{"compound": "a-SiO2 (4.1 OH/nm²) bearing O-Co(CO)2* formed by O-H* + CpCo(CO)2 → O-Co(CO)2* + CpH", "system": "reaction Co(CO)2* + H2 → CoH(CO)2* + H* (with that H on an atom that held the fragment), 1.45 nm² cell, gas at 10 Pa", "method": "transition-state theory on rev-vdW-DF2//r²SCAN+rVV10", "remark": "not checked against measurements; a higher saddle may lie on the way; a lower path may exist; one patch of a glass that a learned potential made; other bonds change too; the precursor's own reaction is doubtful; the product can fall back, so it assumes a further step that takes 1 s; the slab has a lower form; with estimated vibrations", "log10 of the net rate per site in s⁻¹, ignoring competing reactions (150 °C)": -13.6, "log10 of the net rate per site in s⁻¹, ignoring competing reactions (250 °C)": -12.9, "log10 of the net rate per site in s⁻¹, ignoring competing reactions (350 °C)": -12.5, "log10 of the net rate per site in s⁻¹, ignoring competing reactions (450 °C)": -12.2}
{"compound": "amorphous MoO3 with 4.1 OH/nm² (model of the native oxide on Mo)", "system": "reaction O-[C6H11]* + Hf(NMe2)4 → O-Hf(NMe2)3* + [C6H11]NMe2 (Hf(NMe2)4 = tetrakis(dimethylamido)hafnium) at a full inhibitor layer of 3-hexyne (bound by hexyne + H* → C6H11*; 2.7 per nm²), 1.46 nm² cell, gas at 10 Pa", "method": "transition-state theory on rev-vdW-DF2//r²SCAN+rVV10", "remark": "not checked against measurements; a higher saddle may lie on the way; a structure isn't fully relaxed; from a constrained structure, not a true saddle; its electronic state is in doubt; one patch of a glass that a learned potential made; other bonds change too; the true top may be higher; with estimated vibrations", "log10 of the net rate per site in s⁻¹, ignoring competing reactions (150 °C)": 4.1, "log10 of the net rate per site in s⁻¹, ignoring competing reactions (250 °C)": 4.1}
{"compound": "clean (110) surface of tungsten", "system": "reaction MoO2Cl2 → MoOCl2* + O* at a full inhibitor layer of ethanol (bound by EtOH → C2H5O* + ½ H2; 6.7 per nm²), less one molecule per cell,, 1.48 nm² cell, gas at 10 Pa", "method": "transition-state theory on optB88-vdW//r²SCAN+rVV10", "remark": "not checked against measurements; from a constrained structure, not a true saddle; other bonds change too; the adsorbed precursor is ionized, so this holds only at about one per cell; the reference layer relaxed to a lower form; the top may be a constrained point on the way into the layer; the top of the way in, as none of the reaction's own was located; with estimated vibrations", "log10 of the net rate per site in s⁻¹, ignoring competing reactions (250 °C)": 4.2, "log10 of the net rate per site in s⁻¹, ignoring competing reactions (400 °C)": 4.1, "log10 of the net rate per site in s⁻¹, ignoring competing reactions (550 °C)": 3.9}
{"compound": "clean (0001) surface of ruthenium", "system": "reaction Ta(NtBu)(NMe2)3 → C10H26N4Ta* + H* (by C-H scission; Ta(NtBu)(NMe2)3 = (tert-butylimido)tris(dimethylamido)tantalum) at a full inhibitor layer of butanethiol (bound by BuSH → C4H9S* + ½ H2; 5.7 per nm²), less one molecule per cell,, 1.57 nm² cell, gas at 10 Pa", "method": "transition-state theory on optB88-vdW//r²SCAN+rVV10", "remark": "not checked against measurements; an unconfirmed saddle; assumes that the H is carried off; with estimated vibrations", "log10 of the net rate per site in s⁻¹, ignoring competing reactions (150 °C)": -22.6, "log10 of the net rate per site in s⁻¹, ignoring competing reactions (250 °C)": -19.6, "log10 of the net rate per site in s⁻¹, ignoring competing reactions (350 °C)": -17.6}
{"compound": "amorphous Si3N4, surface groups: 4.3 NH2/nm² + 4.3 NH/nm²", "system": "reaction N-H* + Ru(tmm)(CO)3 → N-Ru(CO)3(tmm·H)* (Ru(tmm)(CO)3 = tricarbonyl(trimethylenemethane)ruthenium) at a full inhibitor layer of pinacolborane (bound by HBpin + H* → BC6H12O2* + H2; 1.7 per nm²), less one molecule per cell,, 1.16 nm² cell, gas at 10 Pa", "method": "transition-state theory on rev-vdW-DF2//r²SCAN+rVV10", "remark": "not checked against measurements; its edge-sharing tetrahedra may be unusually reactive; one patch of a glass that a learned potential made; the product can fall back, so it assumes a further step that takes 1 s; the slab has a lower form; with estimated vibrations", "log10 of the net rate per site in s⁻¹, ignoring competing reactions (150 °C)": -13.4, "log10 of the net rate per site in s⁻¹, ignoring competing reactions (250 °C)": -13.4, "log10 of the net rate per site in s⁻¹, ignoring competing reactions (350 °C)": -13.4}
{"compound": "OH-terminated amorphous HfO2 (6.7 OH nm⁻²)", "system": "reaction O-H* + HfCl4 → O-HfCl3* + HCl at a full inhibitor layer of phenylphosphonic acid (bound by PhPO3H2 + OH* → PC6H5O3* + H* + H2O; 3.3 per nm²), less one molecule per cell,, 1.19 nm² cell, gas at 10 Pa", "method": "transition-state theory on optB88-vdW//r²SCAN+rVV10", "remark": "not checked against measurements; from a constrained structure, not a true saddle; one patch of a glass that a learned potential made; the true top may be higher; with estimated vibrations", "log10 of the net rate per site in s⁻¹, ignoring competing reactions (150 °C)": -0.1, "log10 of the net rate per site in s⁻¹, ignoring competing reactions (250 °C)": 2.3, "log10 of the net rate per site in s⁻¹, ignoring competing reactions (350 °C)": 3.0}
{"compound": "clean (111) surface of copper", "system": "reaction HfCl4 → HfCl3* + Cl* at a full inhibitor layer of 1,3-diisopropylimidazol-2-ylidene (bound by IiPr → IiPr*; 1.3 per nm²), 1.48 nm² cell, gas at 10 Pa", "method": "transition-state theory on optB88-vdW//r²SCAN+rVV10", "remark": "not checked against measurements; from a constrained structure, not a true saddle; the product can fall back, so it assumes a further step that takes 1 s; the top may be a constrained point on the way into the layer; with estimated vibrations", "log10 of the net rate per site in s⁻¹, ignoring competing reactions (150 °C)": -3.6, "log10 of the net rate per site in s⁻¹, ignoring competing reactions (250 °C)": -5.3, "log10 of the net rate per site in s⁻¹, ignoring competing reactions (350 °C)": -6.3}
{"compound": "hydroxylated m-ZrO2(-111) surface (4.5 bridging OH/nm²)", "system": "reaction [C5H7O2]* + Zr(NMe2)4 → NMe2* + [C5H7O2]Zr(NMe2)3* (Zr(NMe2)4 = tetrakis(dimethylamido)zirconium) at a full inhibitor layer of acetylacetone (enol) (bound by Hacac + OH* → C5H7O2* + H2O; 3.0 per nm²), 1.33 nm² cell, gas at 10 Pa", "method": "transition-state theory on optB88-vdW//r²SCAN+rVV10", "remark": "not checked against measurements; a higher saddle may lie on the way; an unconfirmed saddle; other bonds change too; the product can fall back, so it assumes a further step that takes 1 s; with estimated vibrations", "log10 of the net rate per site in s⁻¹, ignoring competing reactions (150 °C)": -38.8, "log10 of the net rate per site in s⁻¹, ignoring competing reactions (250 °C)": -35.4, "log10 of the net rate per site in s⁻¹, ignoring competing reactions (350 °C)": -33.2}
{"compound": "clean TiN(100)", "system": "reaction [C5H7O2]* + Mo(cht)(CO)3 → [C5H7O2]Mo(cht)(CO)2* + CO (Mo(cht)(CO)3 = tricarbonyl(cycloheptatriene)molybdenum) at a full inhibitor layer of acetylacetone (enol) (bound by Hacac → C5H7O2* + ½ H2; 3.4 per nm²), 1.78 nm² cell, gas at 10 Pa", "method": "transition-state theory on r²SCAN+rVV10", "remark": "not checked against measurements; from a constrained structure, not a true saddle; its electronic state is in doubt; the final products' energy is unknown; with estimated vibrations", "log10 of the net rate per site in s⁻¹, ignoring competing reactions (150 °C)": -58.0, "log10 of the net rate per site in s⁻¹, ignoring competing reactions (250 °C)": -47.5, "log10 of the net rate per site in s⁻¹, ignoring competing reactions (350 °C)": -40.4}
{"compound": "H-terminated Si0.5Ge0.5(100)-(2×1) (one H per dimer atom)", "system": "reaction PH2(tBu) → PH2* + tBu* (opening one of the surface's Si-Ge bonds; PH2(tBu) = (tert-butyl)phosphine), 1.22 nm² cell, gas at 10 Pa", "method": "transition-state theory on r²SCAN+rVV10", "remark": "this method missed its lab check on sticking probabilities; a lower path may exist; one random arrangement of the alloy; with estimated vibrations", "log10 of the net rate per site in s⁻¹, ignoring competing reactions (150 °C)": -21.3, "log10 of the net rate per site in s⁻¹, ignoring competing reactions (250 °C)": -17.2, "log10 of the net rate per site in s⁻¹, ignoring competing reactions (350 °C)": -14.5, "log10 of the net rate per site in s⁻¹, ignoring competing reactions (450 °C)": -12.7}
{"compound": "clean (110) surface of molybdenum", "system": "reaction MoCl5 → MoCl4* + Cl* at a full inhibitor layer of iodoethane (bound by EtI → C2H5* + I*; 2.6 per nm²), less one molecule per cell,, 1.54 nm² cell, gas at 10 Pa", "method": "transition-state theory on rev-vdW-DF2//r²SCAN+rVV10", "remark": "not checked against measurements; an upper limit; its electronic state is in doubt; the inhibitors move aside, over an unknown barrier; with estimated vibrations", "log10 of the net rate per site in s⁻¹, ignoring competing reactions (250 °C)": 4.1, "log10 of the net rate per site in s⁻¹, ignoring competing reactions (400 °C)": 4.1, "log10 of the net rate per site in s⁻¹, ignoring competing reactions (550 °C)": 4.0}
{"compound": "hydroxylated hexagonal La2O3(0001) slab with a surface OH concentration of 10.0 nm⁻²", "system": "reaction [C4H9S]* + HfCl4 → Cl* + [C4H9S]HfCl3 at a full inhibitor layer of butanethiol (bound by BuSH + OH* → C4H9S* + H2O; 5.8 per nm²), 1.20 nm² cell, gas at 10 Pa", "method": "transition-state theory on ωB97M-V//r²SCAN+rVV10", "remark": "not checked against measurements; a higher saddle may lie on the way; from a constrained structure, not a true saddle; other bonds change too; the slab has a lower form; the surface has many forms, and lower ones may exist; with estimated vibrations", "log10 of the net rate per site in s⁻¹, ignoring competing reactions (150 °C)": -22.3, "log10 of the net rate per site in s⁻¹, ignoring competing reactions (250 °C)": -18.5, "log10 of the net rate per site in s⁻¹, ignoring competing reactions (350 °C)": -15.9}